DFT results

The reaction O-[C3H9Si]* + HfCp(OMe)3 → O-Hf(C5H5)(OMe)2* + [C3H9Si]OMe (HfCp(OMe)3 = (cyclopentadienyl)trimethoxohafnium) at a full inhibitor layer of (dimethylamino)trimethylsilane (bound by SiMe3(NMe2) + H* → SiC3H9* + C2H7N; 2.8 per nm²), less one molecule per cell, on a-SiO₂ (4.1 OH/nm²) (1.45 nm² surface unit cell, gas-phase pressure of 10 Pa) was studied in transition-state theory on rev-vdW-DF2//r2SCAN+rVV10 (remark: not checked against measurements; an unconfirmed saddle; one patch of a glass that a learned potential made; the separated products may be too high; the slab has a lower form; with estimated vibrations), where its log10 of the net rate per site in s⁻¹ at 150 °C, ignoring competing reactions equals -21.2, its log10 of the net rate per site in s⁻¹ at 250 °C, ignoring competing reactions equals -18.2 and its log10 of the net rate per site in s⁻¹ at 350 °C, ignoring competing reactions equals -16.1.